Calculated properties

compound  symmetry  case  theory  change in volume [%]
La₂PtAl₃  R-3m  under 1 GPa pressure  DFT (r2SCAN)  -1.113